Simulation summary

* interstitial C at the coherent interface of C54 TiSi2(001) with O-terminated α-quartz SiO2(0001), one solute atom per 0.59 nm², matched at 1:1 surface cells, rotated by 0.1°, SiO2 strained by -2.9% and -3.4%, with a the shortest axis and c the longest: DFT-r2SCAN (remark: not checked against measurements; an idealized interface, with no sites tried inside the SiO2) segregation energy at the most stable site, relative to an interstitial site in bulk TiSi$_2$ (negative = favourable) -1.94 eV
* β-LiAl (Fd-3m): RPBE (remark: not checked against measurements) specific Sharvin conductance, (001) plane 0.235 ×10¹⁵ S/m², specific Sharvin conductance, (110) plane 0.234 ×10¹⁵ S/m², specific Sharvin conductance, (111) plane 0.228 ×10¹⁵ S/m², ballistic conductance per area, mean over all planes 0.234 ×10¹⁵ S/m²